Computed values

pristine W(110), tetrakis(dimethylamido)hafnium adsorbed on a full inhibitor layer of trichloro(propyl)silane (bound by Si(nPr)Cl3 → SiC3H7* + 3 Cl*; 1.3 per nm²), less one molecule per cell,, surface cell area 1.48 nm² / r²SCAN+rVV10 (remark: the inhibitors move aside, over an unknown barrier) / d_min(Hf_molecule–W_surface) 2.96 Å / height of the precursor's Hf relative to the undisturbed layer's topmost non-H atom -1.6 Å / total Bader charge of the adsorbed molecule -0.30 e